At the r²SCAN shifted to the HSE06 gap level, triclinic Mg2(SO3)(SO4) (space group P-1) shows a direct absorption onset at α = 1 μm⁻¹ of 6.77 eV, a computed E_onset − E_g of 0.16 eV, a direct absorption onset at α = 10 μm⁻¹ of 6.94 eV, an absorption coefficient at 589 nm from direct transitions of 0.00 per μm and a η_max of an ideal 0.5 μm thick solar cell (direct transitions only) of 0.0 %. At the r²SCAN shifted to the HSE06 gap level, B6Sb (space group R-3m) shows a direct absorption onset at α = 1 μm⁻¹ of 3.58 eV, a computed E_onset − E_g of 0.66 eV, a direct absorption onset at α = 10 μm⁻¹ of 3.87 eV, an absorption coefficient at 589 nm from direct transitions of 0.00 per μm and a η_max of an ideal 0.5 μm thick solar cell (direct transitions only) of 1.1 %. According to r²SCAN+U shifted to the HSE06 gap, monoclinic Mg3FeSi2O8 (space group P2_1/c) has a direct absorption onset at α = 1 μm⁻¹ of 6.07 eV, a computed E_onset − E_g of 2.10 eV, a direct absorption onset at α = 10 μm⁻¹ of 6.73 eV, an absorption coefficient at 589 nm from direct transitions of 0.00 per μm and a η_max of an ideal 0.5 μm thick solar cell (direct transitions only) of 0.0 %. According to r²SCAN+U shifted to the HSE06 gap, monoclinic Ce2W3O12 (space group C2/c) has a direct absorption onset at α = 1 μm⁻¹ of 3.22 eV, a computed E_onset − E_g of 0.15 eV, a direct absorption onset at α = 10 μm⁻¹ of 6.12 eV, an absorption coefficient at 589 nm from direct transitions of 0.00 per μm and a η_max of an ideal 0.5 μm thick solar cell (direct transitions only) of 2.2 %.